DFT results

Crystal & Space group & Case & Theory & Result & experiment \\
\hline
Nb2BAs & P63/mmc, hexagonal & - & PET-OMAD-S (machine-learned potential) & lowest zone-centre optic mode frequency (negative when imaginary) 116.2 cm-1 & - \\
orthorhombic perovskite BiInO3 & Pna21, orthorhombic & +1.2% biaxial strain in the (001) plane & PBEsol & lowest zone-centre optic mode frequency (negative when imaginary) 63.17 cm-1; one-third of the trace of the high-frequency dielectric tensor 6.274; n∞ (orientational average) 2.505 & - \\
Au3AgZn4 & R-3m, rhombohedral & +2.25% shear strain between [0001] and [11-20] & r2SCAN & lowest zone-centre optic mode frequency (negative when imaginary) 37.49 cm-1 & - \\
Cu3AgCl4 & I-42m, tetragonal & - & r2SCAN & lowest zone-centre optic mode frequency (negative when imaginary) 14.71 cm-1 & - \\
Ag5Sn & R32 & +3.6% biaxial strain in the (10-10) plane, other dimensions held & PET-OMAD-S (machine-learned potential) & lowest zone-centre optic mode frequency (negative when imaginary) 61.46 cm-1 & - \\
YGa2AlN4 & I-4, tetragonal & - & PET-MAD-S 1.6+D3(BJ) (machine-learned potential) & lowest zone-centre optic mode frequency (negative when imaginary) 199.0 cm-1 & - \\
ZnAl2SnAs4 & I-42m & - & PBEsol & lowest zone-centre optic mode frequency (negative when imaginary) 74.27 cm-1 & - \\
Sn2Si3Ge3 & Pm & +2% uniaxial strain along [001] & r2SCAN & lowest zone-centre optic mode frequency (negative when imaginary) 49.82 cm-1 & - \\
MnPd5P & P4/mmm, tetragonal & on the lattice of MnNi5P & r2SCAN & lowest zone-centre optic mode frequency (negative when imaginary) 143.0 cm-1 & - \\
TiTaCu2 & P2/m & - & PET-MAD-S 1.6 (machine-learned potential) & lowest zone-centre optic mode frequency (negative when imaginary) 59.02 cm-1 & - \\
Mo4V2C3 & P31m, trigonal & - & SevenNet-l3i5 (machine-learned potential) & lowest zone-centre optic mode frequency (negative when imaginary) 134.5 cm-1 & - \\
Sc2SnP & Cmcm, orthorhombic & - & PET-OMat-S (machine-learned potential) & lowest zone-centre optic mode frequency (negative when imaginary) 62.63 cm-1 & - \\
MgGeO3 & C2/m, monoclinic & - & PBEsol & lowest zone-centre optic mode frequency (negative when imaginary) 103.4 cm-1; one-third of the trace of the high-frequency dielectric tensor 3.470; orientation-averaged phonon thermal conductivity at 300 K 20.51 W/m-K; Tr(κL)/3 at 300 K with zero isotopic mass variance 21.25 W/m-K; n∞ (orientational average) 1.863 & MgGeO3 (phase not stated): refractive index = 1.759 (at 589 nm, greatest principal value) \\
Nb3TiMo4 & P4/mmm, tetragonal & - & PET-OMat-S (machine-learned potential) & lowest zone-centre optic mode frequency (negative when imaginary) 43.80 cm-1 & - \\
MgPd2Sn & Fm-3m, cubic & - & BEEF-vdW & lowest zone-centre optic mode frequency (negative when imaginary) 94.44 cm-1 & - \\
GaAl3N3As & P3m1, trigonal & - & r2SCAN & lowest zone-centre optic mode frequency (negative when imaginary) 75.59 cm-1 & - \\